Simulation summary

According to TM, cubic Pd3In7 (space group Im-3m) (ε_[001] = +1.2%, uniaxial) has a computed E_gap of 0.00 eV.